- tetragonal Y2CH2 (space group #119): GGA-PBEsol average electron effective mass 1.59 m0
- zinc blende SiGe: WC calculated lowest direct band-gap energy E_dir 1.546 eV
- trigonal Cd5ZnS3Se3 (space group #156): GGA-PBEsol (remark: without LO-TO splitting) maximum zone-center phonon frequency (no LO-TO splitting) 314 cm^-1
- rhombohedral TaNbMo3 (space group #160), +2.4% uniaxial deformation along [1-100]: r²SCAN cell volume per atom 16.7 Å³ per atom
- rhombohedral Ge9Si (space group #160): GFN1-xTB (tight binding) cell volume per atom 24.1 Å³ per atom
- trigonal AgInBr2 (space group #164), +4.5% biaxial strain in (0001), no Poisson relaxation: GGA-PBE strain energy per atom 16.98 meV atom⁻¹, half-trace of the in-plane stress tensor (compression negative) 1.933 GPa
- rhombohedral Zn2ScAl3O8 (space group #166), (0001) biaxial strain, ε = +1.6%: rigid-ion Morse (force field) strain energy per atom 6.049 meV atom⁻¹, half-trace of the in-plane stress tensor (compression negative) 5.930 GPa
- CsCl-type BeNi, (001) biaxial strain, ε = -1.6%: GGA-PBEsol cell volume per atom 8.6 Å³ per atom
- VCo2NiSi2 (space group P21/m), +1% uniaxial strain along [001]: PET-OMat-S (machine-learned potential) strain energy per atom 0.782 meV atom⁻¹, σ (uniaxial, tension positive) 2.194 GPa
- PtMnSb (space group I-4m2): GGA-PBE (remark: not the ground state) N(E) within ~0.4 eV of EF 0.483 states/eV per atom, largest local magnetic moment (spin contribution) 3.861 μB [measured: PtMnSb (half-Heusler, F-43m): ordered moment 4.02 μB (for Mn, spin moment only, XMCD sum rules)]
- Mo4Se3Te5 (space group Pm), -2% biaxial strain in the (001) plane: GLLB-SC calculated lowest direct band-gap energy E_dir 1.141 eV
- Sr4AlSbO8 (space group C2/m): PET-MAD-S 1.6 (machine-learned potential) cell volume per atom 13.6 Å³ per atom